Computed values

According to DD-PBE0 on HSE06 geometries, the F-P pair (F(C)–P(Si)) in 4H-silicon carbide (4H polytype, charge +1, spin 1/2, on the hexagonal site of Si and the quasi-cubic site of C, about C1 symmetry, nucleus: Si with 3 C at 1.86 to 1.88 Å, with the most spin) has a Voronoi spin population of the atom of 0.410 electrons.

According to r²SCAN on HSE06 geometries, the La-H pair (La(Hf)–H(i)) in monoclinic hafnium oxide (charge -1, spin 1/2, about C1 symmetry, nucleus: Hf with 7 O at 2.04 to 2.24 Å, 5.64 Å from the atom with the most spin) (remark: this charge is never the stable one) has a Voronoi spin population of the atom of 0.010 electrons.

At the PBEsol on HSE06 geometries level, Si-site Mn in beta-silicon nitride (charge -2, spin 5/2, about Cs symmetry, nucleus: Si with 4 N at 1.65 to 1.76 Å, 3.04 Å from the atom with the most spin, mean of 2 alike) shows a Voronoi spin population of the atom of 0.020 electrons.

According to PBEsol on HSE06 geometries, Si-site Cu in zinc-blende SiGe in F-43m (an ordered alloy, charge 0, spin 1/2, about Cs symmetry, nucleus: Si with 4 Ge at 2.39 to 2.41 Å, 6.04 Å from the atom with the most spin, mean of 2 alike) (remark: not the lowest state that a search found; not HSE06's ground state; probably depends on the cell's size; a mean over unlike nuclei or directions; sensitive to the k-mesh) has a Voronoi spin population of the atom of 0.021 electrons.

At the DD-PBE0 on HSE06 geometries level, the Au-O pair (Au(Si)–O(i)) in diamond cubic silicon in Fd-3m (charge 0, spin 1/2, about Cs symmetry, nucleus: Au with 4 Si at 2.37 to 2.43 Å, part of the defect, 2.42 Å from the atom with the most spin) shows a Voronoi spin population of the atom of 0.157 electrons.

At the PBEsol on HSE06 geometries level, Fe on Ga's site next to interstitial H in β-Ga2O3 in C2/m (charge +1, spin 5/2, on the Ga site with 6 O at a mean 2.00 Å, about Cs symmetry, nucleus: Fe with 6 O at 1.92 to 2.16 Å, part of the defect and with the most spin) shows a Voronoi spin population of the atom of 4.038 electrons.

According to r²SCAN on HSE06 geometries, the C-Cu pair (C(Si)–Cu(i)) in α-quartz silica in P3221 (charge 0, spin 1/2, about C2 symmetry, nucleus: C with 2 O at 1.28 Å and 1 Cu at 1.91 Å, part of the defect, 1.91 Å from the atom with the most spin) has a Voronoi spin population of the atom of 0.197 electrons.

According to r²SCAN on HSE06 geometries, a Zr self-interstitial in baddeleyite (zirconia) (charge -1, spin 1/2, about C1 symmetry, nucleus: Zr with 7 O at 2.04 to 2.29 Å, 3.37 Å from the atom with the most spin) has a Voronoi spin population of the atom of 0.013 electrons.

At the DD-PBE0 on HSE06 geometries level, interstitial H in zinc-blende GaAs in F-43m (charge 0, spin 1/2, about C3v symmetry, nucleus: Ga with 1 H at 1.68 Å and 3 As at 2.43 Å, 3.39 Å from the atom with the most spin) (remark: this charge is never the stable one) shows a Voronoi spin population of the atom of 0.124 electrons.

At the hybrid DFT (HSE06) level, Sn-site Si in cassiterite (tin dioxide) (charge +1, spin 1/2, about C2v symmetry, nucleus: Sn with 6 O at 2.05 to 2.14 Å, 4.13 Å from the atom with the most spin, mean of 4 alike) shows a Voronoi spin population of the atom of 0.000 electrons.

At the PBEsol on HSE06 geometries level, the C-vacancy pair (C(N)–Va(O)) in sinoite (disilicon dinitride oxide) (charge +2, spin 1/2, about C1 symmetry, nucleus: Si with 1 O at 1.61 Å, 2 N at 1.70 to 1.75 Å and 1 C at 1.80 Å, 1.8 Å from the atom with the most spin) shows a Voronoi spin population of the atom of 0.016 electrons.

At the r²SCAN on HSE06 geometries level, a vacant O site in hafnon (hafnium silicate) (charge +1, spin 1/2, about Cs symmetry, nucleus: Hf with 7 O at 2.02 to 2.26 Å, 3.74 Å from the atom with the most spin) (remark: this charge is never the stable one) shows a Voronoi spin population of the atom of 0.069 electrons.

According to r²SCAN on HSE06 geometries, Zn-site Cu in wurtzite zinc oxide (charge +1, spin 1, about C1 symmetry, nucleus: Cu with 4 O at 1.88 to 1.91 Å, part of the defect and with the most spin) has a Voronoi spin population of the atom of 0.897 electrons.

According to hybrid DFT (HSE06), a vacant O site in A-lanthanum oxide (charge +1, spin 1/2, on the O site with 6 La at a mean 2.73 Å, about D3d symmetry, nucleus: La with 7 O at 2.35 to 2.75 Å, 3.82 Å from the atom with the most spin, mean of 6 alike) has a Voronoi spin population of the atom of 0.001 electrons.

According to r²SCAN on HSE06 geometries, the C-C pair (C(i)–C(i)) in diamond (carbon) (charge -1, spin 1/2, about C1 symmetry, nucleus: C with 3 C at 1.36 to 1.43 Å, part of the defect, 2.21 Å from the atom with the most spin) has a Voronoi spin population of the atom of 0.255 electrons.

At the hybrid DFT (HSE06) level, Hf-site Sb in HfZrO4 (HZO) in Pc (polar orthorhombic phase, Hf and Zr in alternate (001) planes, charge -2, spin 1/2, about C1 symmetry, nucleus: Zr with 7 O at 2.08 to 2.29 Å, 3.33 Å from the atom with the most spin) (remark: this charge is never the stable one; a lower, rearranged state exists) shows a Voronoi spin population of the atom of 0.252 electrons, an atomic s spin population ρs (PAW sphere) of 0.018 electrons, a p-orbital spin population in the atom's PAW sphere of 0.001 electrons, a d contribution to the site's PAW-sphere spin magnetisation of 0.174 electrons and a f-projected spin magnetization within the atom's PAW sphere of 0.001 electrons.

At the PBEsol on HSE06 geometries level, Fe on Ga's site next to a vacancy of N in wurtzite GaN in P63mc (charge +1, spin 5/2, about Cs symmetry, nucleus: Fe with 3 N at 1.93 to 1.94 Å, part of the defect and with the most spin) shows a Voronoi spin population of the atom of 3.744 electrons.